Simulation summary

Task: estimate the PBEsol result for Zr2N (P42/mnm).
Answer: ρph(300 K) in the ab plane 32.02 uOhm cm, ρph(300 K) along c 14.18 uOhm cm, electron-phonon interaction constant lambda 0.362 and mean free path of electrons at 300 K 7.203 nm

Task: estimate the r²SCAN result for ZrNb₂Mo (#123).
Answer: ρph(300 K) in the ab plane 24.99 uOhm cm, ρph(300 K) along c 32.90 uOhm cm, electron-phonon interaction constant lambda 0.972 and mean free path of electrons at 300 K 2.964 nm

Task: estimate the r²SCAN result for tricopper antimonide (#139) (in the unit cell of Ni₃Sb).
Answer: ρph(300 K) in the ab plane 6.968 uOhm cm, ρph(300 K) along c 7.357 uOhm cm, electron-phonon interaction constant lambda 0.386 and mean free path of electrons at 300 K 12.00 nm

Q: What does PBEsol give for TiNb2Ta2N5 (P3m1) (on the lattice of TiNb2Mo2N5)?
A: The ρph(300 K) in the ab plane is 22.51 uOhm cm, the ρph(300 K) along c is 84.26 uOhm cm, the electron-phonon interaction constant lambda is 0.219 and the mean free path of electrons at 300 K is 11.38 nm.

Q: What does PBEsol give for Ti₂Ni (#139)?
A: The ρph(300 K) in the ab plane is 17.35 uOhm cm, the ρph(300 K) along c is 21.66 uOhm cm, the electron-phonon interaction constant lambda is 0.341 and the mean free path of electrons at 300 K is 6.267 nm.

Task: estimate the r²SCAN result for NbNiAs (#189) (in the unit cell of MoNiAs).
Answer: ρph(300 K) in the ab plane 62.64 uOhm cm, ρph(300 K) along c 47.02 uOhm cm, electron-phonon interaction constant lambda 0.469 and mean free path of electrons at 300 K 3.962 nm

Q: What does r²SCAN give for ScPtSn (#186)?
A: The ρph(300 K) in the ab plane is 37.77 uOhm cm, the ρph(300 K) along c is 35.34 uOhm cm, the electron-phonon interaction constant lambda is 0.583 and the mean free path of electrons at 300 K is 4.654 nm.

Task: estimate the PBEsol result for ordered PtCd₀.₅Zn₀.₅ (#123).
Answer: ρph(300 K) in the ab plane 3.756 uOhm cm, ρph(300 K) along c 2.564 uOhm cm, electron-phonon interaction constant lambda 0.137 and mean free path of electrons at 300 K 36.96 nm

Q: What does r²SCAN give for RhPt3 (P4/mmm)?
A: The ρph(300 K) in the ab plane is 11.75 uOhm cm, the ρph(300 K) along c is 13.82 uOhm cm, the electron-phonon interaction constant lambda is 0.621 and the mean free path of electrons at 300 K is 4.003 nm.

Task: estimate the r²SCAN result for NbAu₂ (#191) (remark: doubtful).
Answer: ρph(300 K) in the ab plane 27.38 uOhm cm, ρph(300 K) along c 13.52 uOhm cm, electron-phonon interaction constant lambda 0.303 and mean free path of electrons at 300 K 10.57 nm

Q: What does PBEsol give for IrRh₃ (#187)?
A: The ρph(300 K) in the ab plane is 10.34 uOhm cm, the ρph(300 K) along c is 7.380 uOhm cm, the electron-phonon interaction constant lambda is 0.494 and the mean free path of electrons at 300 K is 4.863 nm.

Task: estimate the r²SCAN result for Ti₄InC₂As (#187).
Answer: ρph(300 K) in the ab plane 20.82 uOhm cm, ρph(300 K) along c 46.34 uOhm cm, electron-phonon interaction constant lambda 0.354 and mean free path of electrons at 300 K 6.903 nm

Task: estimate the PBEsol result for ordered Mg₀.₂₅Cd₀.₇₅ (#139) (in the unit cell of MgAg₃).
Answer: ρph(300 K) in the ab plane 3.256 uOhm cm, ρph(300 K) along c 3.438 uOhm cm, electron-phonon interaction constant lambda 0.225 and mean free path of electrons at 300 K 27.43 nm
In the lab, unstrained Mg0.25Cd0.75 (ordered hcp, P63/mmc) shows an electron–phonon coupling constant of 0.33 (approximate, from point-contact EPI function, point-contact spectroscopy).

Task: estimate the PBEsol result for NiAuSn₂ (#164).
Answer: ρph(300 K) in the ab plane 8.638 uOhm cm, ρph(300 K) along c 19.45 uOhm cm, electron-phonon interaction constant lambda 0.417 and mean free path of electrons at 300 K 11.44 nm

Task: estimate the r²SCAN result for molybdenum mononitride (#194) (uniaxial [0001] strain of +1.5%).
Answer: ρph(300 K) in the ab plane 14.12 uOhm cm, ρph(300 K) along c 59.09 uOhm cm, electron-phonon interaction constant lambda 0.748 and mean free path of electrons at 300 K 4.412 nm

Task: estimate the r²SCAN result for NbTiC₂ (#123) (in the unit cell of ZrTiC₂).
Answer: ρph(300 K) in the ab plane 34.31 uOhm cm, ρph(300 K) along c 28.76 uOhm cm, electron-phonon interaction constant lambda 0.800 and mean free path of electrons at 300 K 3.360 nm

Task: estimate the r²SCAN result for TaZn (#123).
Answer: ρph(300 K) in the ab plane 8.097 uOhm cm, ρph(300 K) along c 32.60 uOhm cm, electron-phonon interaction constant lambda 0.406 and mean free path of electrons at 300 K 11.53 nm

Q: What does r²SCAN give for Ta2MoSi (P42/mmc)?
A: The ρph(300 K) in the ab plane is 52.38 uOhm cm, the ρph(300 K) along c is 46.70 uOhm cm, the electron-phonon interaction constant lambda is 0.424 and the mean free path of electrons at 300 K is 5.305 nm.

Task: estimate the r²SCAN result for TaMo2 (P4/mmm).
Answer: ρph(300 K) in the ab plane 4.516 uOhm cm, ρph(300 K) along c 5.222 uOhm cm, electron-phonon interaction constant lambda 0.238 and mean free path of electrons at 300 K 19.63 nm

Q: What does r²SCAN give for TaWInC (#187)?
A: The ρph(300 K) in the ab plane is 26.83 uOhm cm, the ρph(300 K) along c is 151.3 uOhm cm, the electron-phonon interaction constant lambda is 0.690 and the mean free path of electrons at 300 K is 3.825 nm.

Task: estimate the r²SCAN result for Pt₂AgCu (#99).
Answer: ρph(300 K) in the ab plane 6.338 uOhm cm, ρph(300 K) along c 10.20 uOhm cm, electron-phonon interaction constant lambda 0.244 and mean free path of electrons at 300 K 14.07 nm

Task: estimate the r²SCAN result for Hf3CB2 (I4/mmm).
Answer: ρph(300 K) in the ab plane 9.036 uOhm cm, ρph(300 K) along c 9.634 uOhm cm, electron-phonon interaction constant lambda 0.368 and mean free path of electrons at 300 K 10.49 nm

Q: What does r²SCAN give for ZrTi₂PtO (#140)?
A: The ρph(300 K) in the ab plane is 57.33 uOhm cm, the ρph(300 K) along c is 54.29 uOhm cm, the electron-phonon interaction constant lambda is 0.543 and the mean free path of electrons at 300 K is 2.810 nm.

Q: What does r²SCAN give for Ti₂NbTa₃N₆ (#146) (in the unit cell of Ti₂NbMo₃N₆) (remark: doubtful: differences from other cells or methods may come from unequal k-meshes, smearings or other settings)?
A: The ρph(300 K) in the ab plane is 20.06 uOhm cm, the ρph(300 K) along c is 43.98 uOhm cm, the electron-phonon interaction constant lambda is 0.427 and the mean free path of electrons at 300 K is 5.387 nm.

Task: estimate the r²SCAN result for HfCuAl (#129).
Answer: ρph(300 K) in the ab plane 22.04 uOhm cm, ρph(300 K) along c 57.88 uOhm cm, electron-phonon interaction constant lambda 0.419 and mean free path of electrons at 300 K 5.451 nm

Task: estimate the r²SCAN result for Y₂NiCuC (#123).
Answer: ρph(300 K) in the ab plane 33.43 uOhm cm, ρph(300 K) along c 14.55 uOhm cm, electron-phonon interaction constant lambda 0.402 and mean free path of electrons at 300 K 5.426 nm

Task: estimate the r²SCAN result for Ti₄RuCu (#123) (in the unit cell of Ti₄RuAg).
Answer: ρph(300 K) in the ab plane 17.81 uOhm cm, ρph(300 K) along c 52.05 uOhm cm, electron-phonon interaction constant lambda 0.246 and mean free path of electrons at 300 K 7.851 nm

Q: What does PBEsol give for Au₂Sn (#140)?
A: The ρph(300 K) in the ab plane is 26.38 uOhm cm, the ρph(300 K) along c is 12.22 uOhm cm, the electron-phonon interaction constant lambda is 0.700 and the mean free path of electrons at 300 K is 7.086 nm.

Task: estimate the r²SCAN result for Y₂PtTe (#160) (remark: doubtful).
Answer: ρph(300 K) in the ab plane 66.35 uOhm cm, ρph(300 K) along c 106.9 uOhm cm, electron-phonon interaction constant lambda 0.312 and mean free path of electrons at 300 K 7.600 nm

Task: estimate the PBEsol result for TaV₃Zn₂C₂ (#156) (remark: doubtful).
Answer: ρph(300 K) in the ab plane 90.32 uOhm cm, ρph(300 K) along c 108.4 uOhm cm, electron-phonon interaction constant lambda 0.435 and mean free path of electrons at 300 K 3.784 nm

Q: What does PBEsol give for SrCa₂Zn (#99) (remark: doubtful)?
A: The ρph(300 K) in the ab plane is 30.36 uOhm cm and the electron-phonon interaction constant lambda is 0.258.

Q: What does r²SCAN give for PtRh₂ (#164) (in the unit cell of PtPd₂)?
A: The ρph(300 K) in the ab plane is 9.585 uOhm cm, the ρph(300 K) along c is 12.40 uOhm cm, the electron-phonon interaction constant lambda is 0.556 and the mean free path of electrons at 300 K is 4.356 nm.